LiTa2S4 (space group P-3m1), sheet, 2 layers by PBE+D3(BJ) -> DOS within ~0.2 eV of EF 0.372 states/eV per atom
Pt-Bi compound PtBi2 (space group I4/mmm) by DFT-PBE -> DOS within ~0.2 eV of EF 0.466 states/eV per atom, average vF 7.158 10⁵ m/s, isotropic shear modulus μ (Hill approximation) 13.71 GPa, VRH-averaged elastic modulus E 37.79 GPa, elastic stiffness c11 79.77 GPa, elastic stiffness c12 60.50 GPa
TiO2, (110) film, about 10 Å thick, with S for the outermost O by DFT-r2SCAN -> DOS within ~0.2 eV of EF 0.120 states/eV per atom, spin polarization near the Fermi level 34.06 %, maximum local spin moment 0.217 μB
Cs-Rb compound CsRb (space group Pm-3m), (1 1 0) surface plane, thickness t = 12.2 Å by DFT (LDA) -> DOS within ~0.2 eV of EF 0.781 states/eV per atom
Ca2N (space group R-3m), (11-20) surface, 10.7 Å film by DFT-PBE -> DOS within ~0.2 eV of EF 0.359 states/eV per atom
AuSbS2 (space group P4mm) by RPBE+D3 -> DOS within ~0.2 eV of EF 0.230 states/eV per atom, average vF 10.44 10⁵ m/s
GaNbSi2 (gallium niobium silicide) (space group P2_1), (0 0 1) surface plane, thickness t = 15.0 Å by DFT-PBE -> DOS within ~0.2 eV of EF 0.373 states/eV per atom
Ta2C (space group R-3m), (11-20) surface, 4.6 Å film by DFT-PBEsol -> DOS within ~0.2 eV of EF 0.774 states/eV per atom
hcp Fe(11-20) surface (space group P6_3/mmc), thickness t = 7.3 Å by PW91 (remark: doubtful) -> DOS within ~0.2 eV of EF 2.181 states/eV per atom
ThAg2 (space group P6/mmm), (11-20) surface, 12.0 Å film by r²SCAN+SOC -> DOS within ~0.2 eV of EF 0.892 states/eV per atom
Ti4SiPd(11-20) surface (space group P-6m2), thickness t = 9.0 Å by DFT-PBE -> DOS within ~0.2 eV of EF 1.529 states/eV per atom
ZrHf2Se5Te (space group Cm), two-dimensional crystal, 1-layer by PBE+D3(BJ) (remark: doubtful) -> DOS within ~0.2 eV of EF 0.111 states/eV per atom
α-Pt2Si(1 0 1) surface, thickness t = 9.8 Å by DFT-PBEsol -> DOS within ~0.2 eV of EF 0.279 states/eV per atom
Y-Th compound YTh3 (space group Pm-3m), (1 1 1) surface plane, thickness t = 8.6 Å by r²SCAN+D3(BJ) -> DOS within ~0.2 eV of EF 1.421 states/eV per atom
Nb-Ir compound NbIr3, thin (111)-oriented layer, approximately 9 Å thick by DFT-PBEsol -> DOS within ~0.2 eV of EF 0.839 states/eV per atom
CuAl2-type FeZr2 by BLYP -> DOS within ~0.2 eV of EF 0.985 states/eV per atom